First-principles data

[r2SCAN meta-GGA] RhNi5Mg6 [Cmmm, orthorhombic]: worst-axis resistivity scaling figure of merit ρ0 × λ = 17.0 ×10⁻¹⁶ Ω m², transport spin polarization = 4 %